According to HSE06, arsenic at an interstitial site (Asᵢ) in polar orthorhombic ZrO₂ (remark: the guest may have taken a host atom's site; this charge state isn't settled) has a distance from the As atom to its nearest neighbour, Zr (charge -3) of 2.48 Å.